Simulation summary

Cu2HgSiSeS3 (Cm) was studied in TASK, where its calculated excess of the least direct gap over the band gap in TASK equals 0.00 eV.